SnNi3 (Pmmn), (100)-oriented surface, t_film = 4.2 Å by PET-OMAD-S (machine-learned potential) → surface energy 1.49 J/m2
FeCoPtNi (Pmmm) by EAM (force field) → shear modulus (Hill average) 51.73 GPa, Young's modulus (Hill average) 142.0 GPa, Poisson's ratio (Hill average) 0.372
CuCoFe2 (Pmmm), (110)-oriented surface, t_film = 8.3 Å by DFT (PBE) → calculated band gap 0.00 eV
face-centered cubic Rh, (001)-oriented surface, t_film = 7.7 Å by DFT (PBE) → work function 5.11 eV [experiment: Rh (Fm-3m): work function 4.98 eV (thermionic)]
Si3Ge2Sn (Imm2), (100)-oriented surface, H-terminated 6.1 Å slab by PET-OMAD-S (machine-learned potential) → surface energy relative to the bulk and H2 molecules 0.228 J/m²
ordered Mg0.5Cd0.5S (Cm) by DFT (PBEsol) → static dielectric constant 8.0
antifluorite Na2Te by r2SCAN meta-GGA (remark: doubtful: it includes the strain energy of another functional's geometry) → formation energy -1.11 eV/atom [experiment: formation enthalpy -349.4 kJ/mol, or -1.207 eV/atom (298 K)]
Ta3S5Te (Cm), 2D sheet, layer count 2 by PBE+D3(BJ) → cleavage energy 0.51 J/m2
WSTe (P-3m1) by PBE+D3(BJ) → lattice constant a 3.321 Å, lattice constant c 12.98 Å, density 9.201 g/cm³, mean distance to the nearest neighbour 2.523 Å, mean spacing of the layers 6.489 Å
ordered Sc0.5In0.5N (I4_1/amd), (001)-oriented surface, t_film = 9.1 Å by LAK → ionization potential 3.90 eV
stage-2 LiC12, 2D sheet, layer count 2 by PBE+D4 → work function 3.36 eV
Pd3NiCo4Fe8 (Pmm2) by EAM (force field) → volume 12.2 Å³/atom
NbKO3 (Amm2), neutral O monovacancy (V_{O}) (5-fold site), simulation box of 30 atoms by DFT (PBE) (remark: doubtful: the moment doesn't fit the electron count, so bands are partly filled on this k-mesh) → calculated widest gap near the Fermi level 1.612 eV, calculated gap between filled and empty levels 0.000 eV
VO2, (100) thin film, thickness t ≈ 11 Å by vdW-DF2 → density of states within about 0.2 eV of the Fermi level 0.410 states/eV per atom, spin polarisation near the Fermi level 98.09 %, largest spin moment on one atom 1.266 μB
NbO (Pm-3m), neutral H interstitial (H_{i}), 24-atom simulation cell, O-rich chemical potentials by DFT-LDA → formation energy -0.67 eV
ZrSiO4 (P2) by DFT (PBEsol) → static dielectric constant 6.6 [experiment: ZrSiO4 (phase not stated): static permittivity 12 (293 K)]